HSE06 predicts that VPd7 [Fm-3m] has a density of states within about 0.2 eV of the Fermi level of 0.568 states/eV per atom, a spin polarisation near the Fermi level of 68.08 % and a largest spin moment on one atom of 2.395 μB.
HISS gives Zn5S2Se2Te [R3m] a calculated smallest direct gap of 1.660 eV.
PET-OMAD-S (machine-learned potential) gives TaW2B6 [R-3m] a lowest optical phonon at the zone centre (negative if imaginary) of 121.7 cm⁻¹.
SevenNet-l3i5 (machine-learned potential) predicts that TiIrGeSi [Cmmm] (remark: without LO-TO splitting) has a highest zone-center phonon frequency of 350 cm⁻¹.
vdW-DF2 gives Cd2Zn3S4Se [I-4m2] a mean electron effective mass of 0.09 electron masses.
GGA-PBEsol predicts that BeHgZnTe3 [Imm2] (remark: doubtful) has a static dielectric constant of 14.2.
MACE-MPA-0 (machine-learned potential) gives cubic perovskite CsYbCl3 [Pm-3m] (+0.8% uniaxial strain along [110]) a volume of 32.4 Å³ per atom.
revPBE0 gives Zn2SnGeP4 [I-4] a calculated band gap of 2.58 eV.
LDA predicts that SrPd2SiAs [I4mm] has a density of states within about 0.2 eV of the Fermi level of 0.467 states/eV per atom.
r²SCAN gives Hg3Zn5S5Se3 [P3m1] ((0001) in-plane biaxial strain of +2.4%, no out-of-plane cell relaxation) (remark: without LO-TO splitting) a highest zone-center phonon frequency of 318 cm⁻¹.
r2SCAN+SOC predicts that ScAs3Se2Te4 [R3m] has a hole mass (harmonic mean over directions) of 0.226 m_e.
AK13 gives Cd2Be4SOTe4 [C2] (remark: doubtful) a hole mass (harmonic mean over directions) of 0.495 m_e.
r²SCAN gives FeNi2Se4 [C2/m] (remark: doubtful) a lowest optical phonon at the zone centre (negative if imaginary) of 95.71 cm⁻¹.
PET-OMat-S (machine-learned potential) predicts that Sc2In2YN5 [C2/m] has a lowest optical phonon at the zone centre (negative if imaginary) of 110.7 cm⁻¹, a mean lattice thermal conductivity at 300 K of 6.293 W/(m K) and a mean lattice thermal conductivity at 300 K with a single isotope of each element of 6.295 W/(m K).
r²SCAN predicts that In2Al5N4As3 [Cm] has a volume of 16.1 Å³ per atom.
HSE06 predicts that Li2CdGeSe2S2 [P1] has a formation energy of -0.92 eV per atom.